When YScInAlN4 (space group #6) is calculated with r2SCAN (remark: doubtful: it includes the strain energy of another functional's geometry), the energy of mixing from YSc2AlN4 and YIn2AlN4 in the R3m structure is 20.73 meV/atom.